Simulation summary

## FeCoSe₃ in No. 36
PET-OMat-S (machine-learned potential) results
volume: 16.0 Å³/atom